Calculated properties

1. hexagonal LaOs3Pb2 [P6/mmm, #191]: PET-OMat-S (machine-learned potential) (remark: without LO-TO splitting) ω_max(Γ) 188 cm^-1